{"formula": "amorphous multicomponent oxide with In, Ga and Zn cations in a mole ratio of 2:1:3", "case": "Ga atom (bonded to 5 O; 3.82 Å from the defect) at interstitial H (charge -1; as H on metal; nearest metals In at 1.8 Å, In at 2.5 Å, In at 2.9 Å, In at 3.2 Å and Zn at 3.3 Å)", "xc": "r²SCAN", "remark": "such values missed their lab check; a learned potential made the glass; usually not the lowest form at this charge", "⁷¹Ga QCC (C_Q) [MHz]": 20.4, "asymmetry η_Q of the quadrupole coupling tensor": 0.43}
{"formula": "indium gallium oxide (amorphous, 1 In per 1 Ga)", "case": "Ga atom (with a share of the trapped electrons; neighbours O at 1.86, 1.88 and 2.01 Å; nearest metal In at 2.70 Å; 1.6 Å from the defect) at an O vacancy (charge 0; the missing O was bonded to 1 In and 2 Ga; nearest metals Ga at 1.6 Å, In at 1.6 Å, Ga at 2.7 Å, Ga at 3.0 Å and In at 3.2 Å)", "xc": "HSE06 on r2SCAN geometries", "remark": "such values missed their lab check; a learned potential made the glass", "⁷¹Ga QCC (C_Q) [MHz]": -22.4, "asymmetry η_Q of the quadrupole coupling tensor": 0.82}
{"formula": "a-InGaZnO4 model prepared by cooling at 270 K/ps", "case": "Ga atom (bonded to 4 O; 2.60 Å from the defect) at interstitial H (charge -1; as a hydroxyl; nearest metals Ga at 2.5 Å, Zn at 2.6 Å, Ga at 2.6 Å, In at 2.8 Å and Ga at 3.0 Å)", "xc": "HSE06 on r2SCAN geometries", "remark": "such values missed their lab check; a learned potential made the glass; metals trap two of the electrons, and in HSE06 such forms are almost never as stable as charge +1; includes a lasting rearrangement of the glass", "⁷¹Ga QCC (C_Q) [MHz]": -18.9}
{"formula": "amorphous In-Ga-Zn oxide (In:Ga:Zn = 2:1:1)", "case": "Ga atom (bonded to 5 O; 3.92 Å from the defect) at an O vacancy (charge +2; the missing O was bonded to 2 In, 1 Ga and 1 Zn; nearest metals Zn at 2.2 Å, Ga at 2.4 Å, In at 2.4 Å, In at 2.6 Å and Zn at 3.5 Å)", "xc": "HSE06 on r2SCAN geometries", "remark": "such values missed their lab check; a learned potential made the glass", "⁷¹Ga QCC (C_Q) [MHz]": 11.9}
{"formula": "amorphous multicomponent oxide with In, Ga and Zn cations in a mole ratio of 2:2:1", "case": "Ga atom (bonded to 5 O at 1.88 to 1.99 Å), defect-free, melt-quenched sample 5", "xc": "LAK on r2SCAN geometries", "remark": "such values missed their lab check; a learned potential made the glass; the sign means little, as η is near 1", "⁷¹Ga QCC (C_Q) [MHz]": -16.8}
{"formula": "amorphous In-Ga-Zn oxide (In:Ga:Zn = 4:2:3)", "case": "Ga atom (bonded to 4 O; 3.82 Å from the defect) at interstitial H (charge -1; as H on metal; nearest metals In at 1.9 Å, In at 1.9 Å, Ga at 2.8 Å, Ga at 2.9 Å and In at 3.2 Å)", "xc": "r²SCAN", "remark": "such values missed their lab check; a learned potential made the glass; usually not the lowest form at this charge", "⁷¹Ga QCC (C_Q) [MHz]": -12.5, "asymmetry η_Q of the quadrupole coupling tensor": 0.49}
{"formula": "amorphous Ga2O3 (a-Ga2O3)", "case": "Ga atom (bonded to 4 O; to 5 O without the defect; 3.34 Å from the defect) at an O vacancy (charge 0; the missing O was bonded to 3 Ga; nearest metals Ga at 1.3 Å, Ga at 1.7 Å, Ga at 3.0 Å, Ga at 3.2 Å and Ga at 3.3 Å)", "xc": "r²SCAN", "remark": "such values missed their lab check; a learned potential made the glass; includes a lasting rearrangement of the glass", "⁷¹Ga QCC (C_Q) [MHz]": -15.4, "asymmetry η_Q of the quadrupole coupling tensor": 0.06}
{"formula": "amorphous In-Ga-Zn oxide (In:Ga:Zn = 1:3:2)", "case": "Ga atom (bonded to 5 O; to 4 O without the defect; 2.24 Å from the defect) at an O vacancy holding one H (charge +1; as H on metal; the missing O was bonded to 3 Ga; nearest metals Ga at 1.7 Å, Ga at 2.0 Å, Ga at 2.2 Å, Ga at 3.5 Å and Ga at 3.5 Å)", "xc": "LAK on r2SCAN geometries", "remark": "such values missed their lab check; a learned potential made the glass", "⁷¹Ga QCC (C_Q) [MHz]": -23.0}
{"formula": "amorphous Ga-Zn oxide (Ga:Zn = 5:1)", "case": "Ga atom (bonded to 5 O at 1.90 to 1.99 Å) (the higher in coupling of 2 such), defect-free, quenched sample 2", "xc": "r²SCAN", "remark": "such values missed their lab check; a learned potential made the glass", "⁷¹Ga QCC (C_Q) [MHz]": 13.3, "asymmetry η_Q of the quadrupole coupling tensor": 0.43}
{"formula": "indium gallium oxide (amorphous, 1 In per 2 Ga)", "case": "Ga atom (bonded to 4 O; 3.42 Å from the defect) at an O vacancy holding one H (charge -1; as H on metal; the missing O was bonded to 2 In and 1 Ga; nearest metals Ga at 1.5 Å, In at 2.0 Å, In at 2.4 Å, Ga at 3.0 Å and Ga at 3.4 Å)", "xc": "r²SCAN", "remark": "such values missed their lab check; a learned potential made the glass; metals trap two of the electrons, and in HSE06 such forms are almost never as stable as charge +1", "⁷¹Ga QCC (C_Q) [MHz]": -18.9, "asymmetry η_Q of the quadrupole coupling tensor": 0.57}
{"formula": "gallium zinc oxide (amorphous, 1 Ga per 2 Zn)", "case": "Ga atom (with a share of the trapped electrons; neighbours O at 1.89, 1.89 and 1.98 Å; nearest metal Zn at 2.38 Å; 2.68 Å from the defect) at interstitial H (charge -1; as a hydroxyl; nearest metals Ga at 2.3 Å, Zn at 2.4 Å, Ga at 2.7 Å, Ga at 2.8 Å and Zn at 2.9 Å)", "xc": "HSE06 on r2SCAN geometries", "remark": "such values missed their lab check; a learned potential made the glass; metals trap two of the electrons, and in HSE06 such forms are almost never as stable as charge +1", "⁷¹Ga QCC (C_Q) [MHz]": -21.8, "asymmetry η_Q of the quadrupole coupling tensor": 0.74}